Computed values

Calculations on Cd₂OSe (#122) with r2SCAN yield a vib. free energy (50 K) of 33 meV atom⁻¹, a vib. free energy (100 K) of 28 meV atom⁻¹, a vib. free energy (200 K) of 5 meV atom⁻¹, a vib. free energy (298 K) of -27 meV atom⁻¹, a vib. free energy (600 K) of -169 meV atom⁻¹ and a vib. free energy (1000 K) of -416 meV atom⁻¹.
Calculations on claudetite II (As₂O₃) (#14) with HSE06 yield a high-frequency relative permittivity of 3.53, an optical index n of 1.88, a linear birefringence of 0.177, an electronic zero-frequency reflectivity R(0) of 0.093 and an electronic polarizability of 8.73 Å³ per formula unit. Measurements on it find a refractive index of 1.92 (claudetite) and a size of the birefringence of 0.14 (claudetite, greatest minus least index).
With r2SCAN, we obtain for gamma-AlNaO₂ (600 K) a phonon frequency at 50% of cumulative κ_lat (grain size 100 nm) of 89 1/cm and a phonon frequency at 90% of cumulative κ_lat (grain size 100 nm) of 486 1/cm.
Calculations on Al2BiAs (I-42d) with r2SCAN and r2SCAN+rVV10 yield a static dielectric constant κ of 13.0.